First-principles data

DFT-HSE06 run on GeSi5 (C2), P substituting for Ge, 1 in 8 finished: calculated widest gap near the Fermi level = 0.938 eV, calculated gap between filled and empty levels = 0.000 eV
r2SCAN+D3(BJ) run on ordered MgSe0.25Te0.75 (R3m) finished: calculated widest gap near the Fermi level = 2.578 eV, calculated gap between filled and empty levels = 2.578 eV
r2SCAN+rVV10 run on NbCl2BrI (Immm) finished: calculated widest gap near the Fermi level = 1.232 eV, calculated gap between filled and empty levels = 1.232 eV
DSH run on RbC3O3 (C2/m), neutral C vacancy (site 2 of 2), 28-atom cell (remark: doubtful) finished: calculated widest gap near the Fermi level = 2.627 eV